Calculated properties

[DFT (LDA)] perovskite KTaO3, (001) film at 0% biaxial strain, space group Pm-3m, pseudocubic axes a ≤ b, single domain at 0 K and fixed strain (remark: the same calculation in r2SCAN+rVV10 missed its lab check; the soft mode is very sensitive to the pseudopotentials): mean static permittivity = 161, static permittivity normal to the film = 157, static permittivity along a = 163, static permittivity along b = 163, static permittivity along c = 157
[RPBE] a 4-atom W cluster on bare TiN(111), ending in Ti, unreacted with the surface (remark: the same calculation in r2SCAN+rVV10 missed its lab check; the program warned about an electronic state; the slab's magnetism may be an artefact): energy of the heaped or upright form less the flat-lying form = 1.17 eV